{"compound": "CaCuGe", "space_group": "P-6m2", "method": "HISS", "remark": "doubtful", "average DOS within approximately ±0.2 eV of the Fermi level [states/eV per atom]": 0.260, "Fermi-surface average of vF [10⁵ m/s]": 8.258}
{"compound": "Ca3Ag2", "space_group": "Immm", "method": "MS0", "average DOS within approximately ±0.2 eV of the Fermi level [states/eV per atom]": 0.684}
{"compound": "alpha-Mg", "system": "uniaxial [11-20] strain of -3.6%, laterally clamped", "method": "AM05", "average DOS within approximately ±0.2 eV of the Fermi level [states/eV per atom]": 0.393, "Fermi-surface average of vF [10⁵ m/s]": 9.211, "direction-averaged Drude plasma frequency [eV]": 7.596, "orientationally averaged ρλ figure of merit [10⁻¹⁶ Ω m²]": 9.666, "uniaxial stress (+ tensile, − compressive) [GPa]": -2.518}
{"compound": "TiSi (titanium silicide)", "space_group": "#123", "method": "DFT-r2SCAN", "average DOS within approximately ±0.2 eV of the Fermi level [states/eV per atom]": 0.916}
{"compound": "MgSc4Zr", "space_group": "P4/mmm", "method": "TPSS", "average DOS within approximately ±0.2 eV of the Fermi level [states/eV per atom]": 1.516}
{"compound": "Rh-Co-Ni compound Rh2CoNi", "space_group": "#12", "method": "DFT-r2SCAN", "average DOS within approximately ±0.2 eV of the Fermi level [states/eV per atom]": 0.940, "Fermi-surface average of vF [10⁵ m/s]": 3.970, "near-EF spin polarization [%]": -48.26, "maximum site-projected spin moment [μ_B]": 2.211}
{"compound": "Sn2GeSi2", "space_group": "R-3m", "method": "TM", "average DOS within approximately ±0.2 eV of the Fermi level [states/eV per atom]": 0.115}
{"compound": "MgY3C (magnesium yttrium carbide)", "space_group": "#221", "method": "r2SCAN-L", "average DOS within approximately ±0.2 eV of the Fermi level [states/eV per atom]": 1.284}
{"compound": "Ca-La-Ni-Cu compound CaLaNiCu", "space_group": "#38", "system": "[001] axis strained uniaxially by -3%", "method": "r2SCAN+SOC", "average DOS within approximately ±0.2 eV of the Fermi level [states/eV per atom]": 0.716, "Fermi-surface average of vF [10⁵ m/s]": 3.543}
{"compound": "Sr-Ca-Pt-Ga compound SrCaPt2Ga", "space_group": "#44", "method": "HISS+SOC", "average DOS within approximately ±0.2 eV of the Fermi level [states/eV per atom]": 0.266}
{"compound": "Si2CGe", "space_group": "Pmn21", "method": "DFT-HSE06", "average DOS within approximately ±0.2 eV of the Fermi level [states/eV per atom]": 0.131}
{"compound": "NbW3Ti2C3", "space_group": "P3m1", "method": "DFT (LDA)", "average DOS within approximately ±0.2 eV of the Fermi level [states/eV per atom]": 0.457}
{"compound": "C2P2Ta3Ti", "space_group": "#156", "system": "constrained to the TiV3C2P2 lattice", "method": "r2SCAN+SOC", "average DOS within approximately ±0.2 eV of the Fermi level [states/eV per atom]": 0.227}
{"compound": "Sc2TiO (scandium titanium oxide)", "space_group": "#65", "method": "r2SCAN+rVV10", "average DOS within approximately ±0.2 eV of the Fermi level [states/eV per atom]": 0.707, "Fermi-surface average of vF [10⁵ m/s]": 2.937}
{"compound": "OPRhY", "space_group": "#129", "method": "DFT-HSE06", "average DOS within approximately ±0.2 eV of the Fermi level [states/eV per atom]": 0.311}
{"compound": "L12 TaCo3", "space_group": "Pm-3m", "method": "vdW-DF3-opt1", "average DOS within approximately ±0.2 eV of the Fermi level [states/eV per atom]": 0.897, "Fermi-surface average of vF [10⁵ m/s]": 2.686}
{"compound": "TaNi2Sn", "space_group": "Fm-3m", "method": "rMS-RPBEl", "average DOS within approximately ±0.2 eV of the Fermi level [states/eV per atom]": 0.436, "Fermi-surface average of vF [10⁵ m/s]": 4.930}
{"compound": "LaOSe2Te", "space_group": "#129", "method": "DFT-HSE06", "average DOS within approximately ±0.2 eV of the Fermi level [states/eV per atom]": 0.126}
{"compound": "YRh3B2 (yttrium rhodium boride)", "space_group": "#191", "method": "SOGGA", "average DOS within approximately ±0.2 eV of the Fermi level [states/eV per atom]": 0.383}
{"compound": "MgLaPd2Ge (magnesium lanthanum palladium germanide)", "space_group": "#119", "method": "MS2", "average DOS within approximately ±0.2 eV of the Fermi level [states/eV per atom]": 0.639}
{"compound": "CaCu4As2 (calcium copper arsenide)", "space_group": "#166", "method": "DFT (LDA)", "average DOS within approximately ±0.2 eV of the Fermi level [states/eV per atom]": 0.210}
{"compound": "Ir-Pt-Zn compound IrPt2Zn", "space_group": "#123", "method": "DFT-PBEsol", "average DOS within approximately ±0.2 eV of the Fermi level [states/eV per atom]": 0.773, "Fermi-surface average of vF [10⁵ m/s]": 4.468, "VRH shear modulus G [GPa]": 95.03, "VRH Young's modulus [GPa]": 254.6, "c11 [GPa]": 330.5, "c12 [GPa]": 249.3}
{"compound": "W3Ir", "space_group": "Pm-3n", "method": "DFT-r2SCAN", "average DOS within approximately ±0.2 eV of the Fermi level [states/eV per atom]": 0.875}
{"compound": "LaPtSi3", "space_group": "I4mm", "system": "on the lattice of LaPtGe3", "method": "N12", "average DOS within approximately ±0.2 eV of the Fermi level [states/eV per atom]": 0.324}
{"compound": "La-Mg-Ga compound La4Mg3Ga", "space_group": "#166", "system": "at a pressure of 1 GPa", "method": "BEEF-vdW", "average DOS within approximately ±0.2 eV of the Fermi level [states/eV per atom]": 1.101}
{"compound": "B3GaAlSb5", "space_group": "R3m", "method": "r2SCAN+SOC", "average DOS within approximately ±0.2 eV of the Fermi level [states/eV per atom]": 0.051}
{"compound": "Hf-Nb-Cu compound Hf2Nb2Cu", "space_group": "#139", "method": "DFT (LDA)", "average DOS within approximately ±0.2 eV of the Fermi level [states/eV per atom]": 1.004}
{"compound": "CaFe2Si2 (calcium iron silicide)", "space_group": "#139", "system": "[100] axis strained uniaxially by +2%", "method": "SCAN+rVV10", "average DOS within approximately ±0.2 eV of the Fermi level [states/eV per atom]": 0.413, "near-EF spin polarization [%]": 49.51, "maximum site-projected spin moment [μ_B]": 2.166, "energy difference ΔE with respect to the unstrained lattice [meV atom⁻¹]": 2.817, "uniaxial stress (+ tensile, − compressive) [GPa]": 1.554}
{"compound": "PdRh2", "space_group": "P-3m1", "method": "DFT-r2SCAN", "average DOS within approximately ±0.2 eV of the Fermi level [states/eV per atom]": 1.615, "Fermi-surface average of vF [10⁵ m/s]": 3.577, "direction-averaged Drude plasma frequency [eV]": 7.569, "in-plane Drude plasma frequency [eV]": 7.922, "free-carrier plasma energy in the c direction [eV]": 6.808, "orientationally averaged ρλ figure of merit [10⁻¹⁶ Ω m²]": 4.426}
{"compound": "V5WC3 (vanadium tungsten carbide)", "space_group": "#156", "method": "DFT-r2SCAN", "average DOS within approximately ±0.2 eV of the Fermi level [states/eV per atom]": 0.520}
{"compound": "S2SeSn2Te", "space_group": "#156", "system": "uniaxial [1-100] strain of +1%, laterally clamped", "method": "LDA (VWN)", "average DOS within approximately ±0.2 eV of the Fermi level [states/eV per atom]": 0.230}
{"compound": "AgAsCl6Cs", "space_group": "#5", "system": "[001] axis strained uniaxially by +0.5%", "method": "DFT-HSE06", "remark": "doubtful: the average over energy may be far from the value at the Fermi level itself, and can even change the other way", "average DOS within approximately ±0.2 eV of the Fermi level [states/eV per atom]": 0.489}